Compound & Symmetry & Case & Theory & Remark & Result \\
\hline
a 4-layer stack of H-MoTe2 in AbA CaC BcB CbC stacking & - & sites lettered from the bottom, anions in capitals & HSE06-D3(BJ) on r2SCAN+rVV10 geometries & not checked against measurements & electrostatic potential step (vacuum above minus below) 104.6 mV; out-of-plane 2D polarization (positive upward) 0.926 pC/m \\
gas-phase dissociation RuCpMe(CO) → RuCp(CO) + CH3 & - & - & PBE0-D3(BJ)//ωB97X-D3(BJ) & not checked against measurements & bond dissociation energy at 0 K 2.44 eV \\
initially bare Cu(111), then modified (added Br: 1.5 per nm²) & - & recoil ejection of CuBr from the surface, kick along the outward normal to the group CuBr as a whole with ligands that it shared with its neighbours, which has 9 Cu-Cu and 2 Br-Cu bonds to the surface and whose Cu lies 2.02 Å below the highest atom, 0.66 nm² cell at 0 K, one trajectory after a recoil of 5.29 eV & r2SCAN molecular dynamics & - & greatest force pulling the CuBr back 1.80 eV/Å; rise of the CuBr at the greatest force 1.48 Å; angle of its flight from the normal (as the CuBr comes clear) 8 degrees; kinetic energy of its lateral motion (as the CuBr comes clear) 0.00 eV; kinetic energy of its rotation and vibration (as the CuBr comes clear) 0.44 eV; kinetic energy of the slab (as the CuBr comes clear) 0.17 eV \\
FE-phase HfO2 (Pca21) with [Sr] = 6.25% of cation sites, compensating [V_O] = 3.12% of O sites and the dopants filling consecutive cation c-planes one by one & - & fully relaxed Hf30Sr2O62 supercell & DFT (LDA) & not checked against measurements & lattice constant a 5.191 Å; lattice constant b 4.996 Å; lattice constant c 5.047 Å \\
amorphous InGaZnO4 with a low mass density of 4.75 g cm⁻³ & - & O atom (bonded to 1 In, 1 Ga and 1 Zn at 1.80 to 2.13 Å), pristine, quenched model 7 & r2SCAN with semicore states & such values missed their lab check; a learned potential made the glass & quadrupole coupling C_Q of ¹⁷O -4.93 MHz \\
gaseous InHCl2 & - & name: dichlorohydridoindium & ωB97M-V//ωB97X-D3(BJ) & - & Cl 3p share of the orbital emptied by vertical ionization 83 %; H 1s share of the orbital emptied by vertical ionization 13 %; root-mean-square radius of the orbital emptied by vertical ionization 2.0 Å \\
the gas-phase ion-pair formation e⁻ + GaO(OH) → GaO⁺ + OH⁻ + e⁻ & - & - & ωB97M-V//ωB97X-D3(BJ) & not checked against measurements; unsure, as CCSD(T) disagrees & thermochemical threshold energy at 0 K 11.76 eV \\
pristine Ru(0001) & - & reaction RuO4 → RuO3* + O*, supercell area of 1.01 nm² & r2SCAN+rVV10 & not checked against measurements; other bonds change too; the path was followed in a higher electronic state & reaction energy (from the separated reactants to the adsorbed products, with the surface annealed) -5.64 eV \\
anatase TiO2 & I41/amd & Mg on Ti's site next to interstitial H, charge -1 & DFT (r2SCAN) & - & Bader charge of O (one atom 3.2 Å from the defect's centre) -1.19 e; Bader charge of O (one atom 3.3 Å from the defect's centre) -1.18 e; Bader charge of Ti (one atom 3.7 Å from the defect's centre) 2.32 e; Bader charge of O (one atom 4.2 Å from the defect's centre) -1.18 e; Bader charge of Ti (one atom 4.3 Å from the defect's centre) 2.32 e; Bader charge of Ti (one atom 4.5 Å from the defect's centre) 2.31 e \\
Ta-for-Mo substitution in a freestanding 2H-phase MoS2 monolayer & - & - & hybrid DFT (HSE06) & such sites, shapes and spins missed their lab check & distance from the Ta atom to its nearest neighbour, S (charge +1) 2.43 Å; Bader charge of the Ta atom (charge +1) 1.92 e; net spin moment (charge 0) 1 μB; distance from the Ta atom to its nearest neighbour, S (charge 0) 2.41 Å; Bader charge of the Ta atom (charge 0) 1.90 e; net spin moment (charge -1) 0.0 μB \\
aqueous cleavage of the Si-Si bond of Si(SiH3)(NH2)(OH)-SiH3 (a cluster model of silicon with nitrogen) by water & - & associative route in pure H₂O, 3 explicit waters in addition to the reactants & ωB97M-V/SMD//B3LYP-D4 & this method missed its lab check & gas-phase electronic part of the Gibbs energy barrier at 25 °C 53.3 kJ/mol; continuum solvation part of the Gibbs energy barrier at 25 °C -34.2 kJ/mol; zero-point part of the Gibbs energy barrier at 25 °C 5.8 kJ/mol; thermal enthalpy part of the Gibbs energy barrier at 25 °C -4.0 kJ/mol; entropic (-TΔS) part of the Gibbs energy barrier at 25 °C 51.8 kJ/mol \\
aqueous Si(OSiH3)3-OSiH3 + H3PO4 reaction (Si–O cleavage, SiO2 cluster model) & - & 3 additional explicit H₂O, etchant at 1 mol L⁻¹, associative reaction path & ωB97M-V/SMD//B3LYP-D4 & this method missed its lab check & electronic energy of the product complex relative to the separated reactants -36.3 kJ/mol \\
HF2⁻-induced rupture of the Si–H bond of SiHF2-H in aqueous media & - & 3 additional explicit H₂O, etchant at 1 mol L⁻¹, associative reaction path & LC-ωPBE-D3(BJ)/SMD//B3LYP-D4 & this method missed its lab check; the change with temperature is unreliable & log10 of the Eyring rate per bond in s⁻¹ (80 °C, 1 mol/L of etchant) 5.6 \\
amorphous In2O3 & - & O atom (neighbours In at 2.01 Å (which has 5 O), In at 2.06 Å (5 O), In at 2.12 Å (6 O); 2.94 Å from the defect) at an O vacancy (charge +2; the missing O was bonded to 4 In; nearest metals In at 2.5 Å, In at 2.6 Å, In at 2.6 Å, In at 2.8 Å and In at 3.3 Å) & r2SCAN ΔSCF & not checked against measurements; a learned potential made the glass; without the cell's charged background, about 0.2 eV higher per unit of positive charge & core-level O 1s binding-energy shift (relative to its element's mean in the defect-free film) 0.12 eV \\
gas-phase ligand exchange between ZrCl4 and AlH3 to form ZrHCl3 and AlH2Cl & - & - & PBE0-D3(BJ)//ωB97X-D3(BJ) & not checked against measurements & reaction enthalpy at 298 K 38.1 kJ/mol \\
the gas-phase reaction Si(NEtMe)(OMe)3 → Si(NHMe)(OMe)3 + C2H4 & - & - & transition-state theory on r2SCAN-D4//PBE0-D3(BJ) & not checked against measurements & log10 of the high-pressure rate constant in s⁻¹ (200 °C) -17.9; log10 of the high-pressure rate constant in s⁻¹ (300 °C) -12.5; log10 of the high-pressure rate constant in s⁻¹ (400 °C) -8.6 \\